First-principles data

formula, symmetry, functional, remark, energy of mixing from Nb3Cu2 and Nb3Ag2 in the I4/mmm structure [meV/atom]
Nb6CuAg3, Amm2, AM05, doubtful: it includes the strain energy of another functional's geometry, 13.35